compound & space group & case & method & max. long-lived local moment m_z (DMFT, PM phase) [Bohr magnetons] \\
\hline
Ni5O8 & R-3m & double counting: following, kelvin: 600 & r²SCAN+DMFT at 600 K, paramagnetic & 1.84 \\